Calculated properties

Formula; System; Theory; Remark; Result
reaction Ti(N(CH3)2)3(Cp)* → Ti(cyclo[CCHCHCHCH])(N(CH3)2)3* + H* on N/Ti-terminated TiN(100); -; r2SCAN+rVV10//rev-vdW-DF2; this method puts whole depositions too far uphill; reaction energy (each species adsorbed separately) -0.48 eV
*HCOOH → *HCOO + *H on (CH3)3CN*-precovered Mo(110), 2.9 (CH3)3CN* nm⁻²; surface cell area 1.75 nm²; optB88-vdW//rev-vdW-DF2; not checked against measurements; reaction energy (each species adsorbed separately) -1.45 eV
H/Si(100)-(2×1) with H-Si-Si-H dimers; "etch step (*Si)2(*SiH)SiH + H(g) → (*Si)2SiH2 + *SiH (H• breaking the Si-Si dimer bond; doped with P; P in place of a subsurface Si, two bonds from the site), 1.18 nm² surface cell"; HSE06-D3(BJ)//r2SCAN+rVV10; "not checked against measurements; a state is metallic, and so sensitive to the k-mesh; its electronic state is in doubt"; reaction energy (from the separated reactants to the product, at the best site found) -1.86 eV
otherwise clean GaP(110); "reaction Ga(CH3)2* → GaCH3* + CH3* (decomposition of an adsorbed fragment; the group's CH3 moves to a surface Ga atom that is bonded to its site, and its Ga atom bonds to a surface Ga atom that is bonded to its site) at two bonded surface atoms (Ga-CH3 and P-Ga(CH3)2), 1.25 nm² cell"; rev-vdW-DF2//r2SCAN+rVV10; not checked against measurements; reaction energy 0.14 eV